First-principles data

formula; symmetry; system; method; shortest Br-Ta interatomic distance [Å]; shortest Br-N interatomic distance [Å]; distance from Br to the nearest ideal N lattice site (vacant) [Å]
trigonal ditantalum nitride (Ta2N); P-31m; Br at a vacancy trap on the N sublattice, the lowest of the inequivalent N sites, Br next to 6 Ta and 3 N; r²SCAN; 2.43; 3.11; 0.00